DFT results

Calculations on NiP3 [Im-3] (metal: Li, role: anode) with r²SCAN yield an average discharge voltage to a 0.05 V cutoff vs. Li metal of 0.92 V, a specific capacity Q for Li at potentials ≥ 0.05 V of 1591 mAh/g and a volumetric change when discharged against lithium to a 0.05 V cut-off of 214 %.